Simulation summary

We ran HSE06 on an O–Al defect pair (OC–AlSi) in 4H-SiC (4H polytype, charge 0, spin 1/2, on the hexagonal site of C and the quasi-cubic site of Si, about C1 symmetry, nucleus: Si with 3 C at 1.85 to 1.86 Å, with the most spin) (remark: the isotropic part lacks core polarization) and found that its Si-29 contact hyperfine constant is -357 MHz and its anisotropic part b of the silicon-29 hyperfine interaction (where A∥ = a + 2b) is -64.0 MHz.